Computed values

monoclinic NiCo4Mn (P2/m), constrained to the MnCo4Pd lattice by N12 => calculated band-gap energy 0.00 eV